Simulation summary

| formula | symmetry | theory | remark | one-third of the trace of the high-frequency dielectric tensor | mean long-wavelength refractive index |
|---|---|---|---|---|---|
| InGa₂AlSb₄ | #8 | r²SCAN | doubtful | 13.96 | 3.736 |
| Ca₂Cu₄Te₃Se | #8 | PBEsol | doubtful | 11.35 | 3.369 |